Simulation summary

Within r2SCAN, Cl-doped β-Ga₂O₃ (C2/m, 2.78% of O sites substituted, 1.6×10²¹ cm⁻³) (periodic array of neutral dopants, site beside 3 Ga (1 of them tetrahedral), at the undoped r2SCAN lattice, lowest competing form, moved to the site beside 4 Ga, site symmetry m) (remark: not checked against measurements) is found to have an energy relative to the preferred form with site symmetry m of 0.65 eV, a mean bond distance between the chlorine atom and its first neighbours of 2.409 Å, a min. NN distance of Cl of 2.346 Å, a maximum nearest-neighbour distance of Cl of 2.450 Å and an off-site displacement of the chlorine atom of 0.35 Å.
AlMe2Cl adsorbed on amorphous Al2O3 with 7.2 F per nm² (molecular adsorption, coverage 0.90 nm⁻²) was studied in r2SCAN+rVV10 (remark: not checked against measurements; one small patch, and a learned potential made the glass; counts from the monomer, though the vapour can be largely dimers; the surface is metastable, as it has a lower form; a bond of the surface opens), where its binding energy to the surface (negative if bound) equals -1.97 eV.